HSE06 run on Co3CuTaTi (space group R3m, #160), uniaxial strain ε = +2.4% along [0001] finished: average DOS within approximately ±0.2 eV of the Fermi level = 0.611 states/eV per atom, strain energy = 6.785 meV per atom, applied uniaxial stress (σ > 0 for tension) = 6.748 GPa
LDA run on Se6SnTi2 (space group P-31m, #162), under an applied pressure of 0.5 GPa finished: average DOS within approximately ±0.2 eV of the Fermi level = 0.386 states/eV per atom
PBEsol run on CaNiPH (space group P63mc) finished: average DOS within approximately ±0.2 eV of the Fermi level = 0.796 states/eV per atom
r2SCAN run on Cd5Se4Te (space group R3m) finished: E_f = -0.70 eV atom⁻¹
HSE06 run on FeSi-type RhSn finished: calculated E_gap = 0.00 eV
r2SCAN run on KO2Tm (space group R-3m, #166) finished: E_f = -2.90 eV atom⁻¹
PBEsol run on BaGd2Se3 (space group C2/m) finished: aggregate shear-wave velocity VS = 2.268 km/s, elastic-constant Debye temperature TD = 250.5 K
HSE06 run on MgMnCoPt (space group P-42m), -1% biaxial strain in the (100) plane (remark: doubtful: the cells may be in different spin or electronic states, so their differences needn't come from the stated change) finished: volume = 15.2 Å^3/atom